Task: estimate the rev-vdW-DF2//r²SCAN+rVV10 result for the reaction HfCp(NMe2)3 → Hf(C5H5)(NMe2)2* + NMe2* (HfCp(NMe2)3 = (cyclopentadienyl)tris(dimethylamido)hafnium) at a full inhibitor layer of diethyl sulfide (bound by Et2S → C4H9S* + ½ H2; 2.7 per nm²), less one molecule per cell, on bare (111) face of copper (surface cell area 1.48 nm²) (remark: not checked against measurements; the inhibitors move aside, over an unknown barrier).
Answer: energy of the adsorbed products relative to the separated reactants 0.57 eV

Q: What does rev-vdW-DF2 give for the reaction Sc(CH3CH(CH2)CH3)Cp2* + H* → ScCp2* + CH3CH(CH3)CH3* on Al/Sc-terminated Al3Sc(111) (remark: this method puts whole depositions too far uphill; a pose with a barely broken bond is lower)?
A: The energy of reaction with all species adsorbed separately is -0.81 eV.

Q: What does RPBE//rev-vdW-DF2 give for the reaction HBr* → Br* + H* on Si-terminated hexagonal MoSi2(10-11) (remark: not checked against measurements; the surface itself rearranges)?
A: The energy of reaction with all species adsorbed separately is -1.29 eV.

Task: estimate the RPBE//rev-vdW-DF2 result for MoCl₄* + SiCl₃* → MoCl₃* + SiCl₄* on Mo₃Si(110) (Si termination) (remark: this method puts whole depositions too far uphill).
Answer: energy of reaction with all species adsorbed separately 0.35 eV

Task: estimate the RPBE//rev-vdW-DF2 result for the reaction cyclo[CH(SiCl)CHCHCHCH]* → (Cp)* + SiCl* on Si-terminated C54-TiSi2(111) (remark: not checked against measurements; the surface itself rearranges).
Answer: energy of reaction with all species adsorbed separately 0.01 eV

Q: What does r²SCAN+rVV10 give for the reaction O-[C4H12NSi]* + AlMe3 → O-AlMe2* + [C4H12NSi]Me (AlMe3 = trimethylaluminium) at a full inhibitor layer of bis(dimethylamino)dimethylsilane (bound by SiMe2(NMe2)2 + H* → SiC4H12N* + C2H7N; 1.8 per nm²), less one molecule per cell, on a-Al₂O₃ (7.2 OH/nm²) (surface cell area 1.11 nm²) (remark: not checked against measurements; one patch of a glass that a learned potential made; other bonds change too; the slab has a lower form)?
A: The energy of the adsorbed products relative to the separated reactants is -1.86 eV and the reaction energy to the fully separated products, referenced to the separated reactants is -0.89 eV.

Q: What does r²SCAN on r²SCAN+rVV10 geometries give for the reaction Si-C + HCl → Si-Cl + H-C of one molecule with one Si-C bond in Si₃₂C₁₆O₄₈H₃₂ supercell representing OSG (SiCOH) with one CH₂ bridge per three oxygen bridges (for one 1.9 Å Si–C bond selected for low product energy, attacked Si coordinated by 1 O and 3 C, leaving C by 2 H and 2 Si, at 108°, 109° and 117° to the breaking bond) (remark: the same calculation in r2SCAN+rVV10 missed its lab check on reaction energies; the glass is a bond-switching model)?
A: The ΔEr with respect to the isolated gas molecule and the empty glass host (exothermic if < 0) is -0.85 eV.

Task: estimate the optB88-vdW//rev-vdW-DF2 result for the surface reaction SiClI₃_ads → SiClI₂_ads + I_ads on CoSi(100), Co/Si termination (remark: not checked against measurements; an adsorbate has partly split).
Answer: energy of reaction with all species adsorbed separately -0.53 eV